First-principles data

When Cd2Hg6SeS3Te4 in Pm, monoclinic is calculated with HSE06 hybrid DFT (remark: doubtful: it includes the strain energy of another functional's geometry), the enthalpy of formation is -0.3 eV atom⁻¹.
We ran MACE-MPA-0+D3(BJ) (machine-learned potential) on a neutral antimony-on-sulfur antisite defect (next to 1 H) in HSbS2 in P-1, triclinic (32-atom host supercell, chemical potentials taken from the elemental phases) and found that its formation energy E_f is 1.4 eV.
When palladium replacing cobalt (site 1 of 3) in Co4WNb in P-3m1, trigonal (site fraction 1/24) is calculated with DFT (PBEsol), the near-Fermi-level density of states (DOS, window half-width ≈ 0.4 eV) is 1.464 states/eV per atom.
We ran vdW-DF-cx on a neutral gallium-on-bismuth antisite defect in SnGaBiTe in R3m, rhombohedral (28-atom host supercell, chemical potentials taken from the elemental phases) (remark: doubtful: it includes the strain energy of another functional's geometry) and found that its formation energy E_f is 0.6 eV.
We ran HSE06 hybrid DFT on the (11-20) surface of Be2Hf in P6/mmm (15.1 Å film) and found that its near-Fermi-level density of states (DOS, window half-width ≈ 0.2 eV) is 0.556 states/eV per atom.
We ran PET-MAD-S 1.6 (machine-learned potential) on the (110) surface plane of Cu2PdTi2 in P4/nmm, tetragonal (9.0 Å thick) and found that its surface formation energy is 1.9 J m-2.
We ran DFT (PBEsol) on AlCuRhHf in F-43m, cubic and found that its near-Fermi-level density of states (DOS, window half-width ≈ 0.2 eV) is 0.592 states/eV per atom, its mean Fermi speed is 4.172 10⁵ m/s, its VRH shear modulus G is 41.78 GPa, its E_Hill is 116.0 GPa, its elastic stiffness constant C11 is 209.1 GPa and its elastic stiffness constant C12 is 155.2 GPa.
We ran r2SCAN meta-GGA on NbTa4Hf2C7 in I4mm, tetragonal and found that its enthalpy of formation is -0.9 eV atom⁻¹.